Simulation summary

SrPt2Si2 in P4/nmm, no. 129
functional: r2SCAN
shear modulus: 42 GPa
Young's modulus: 114 GPa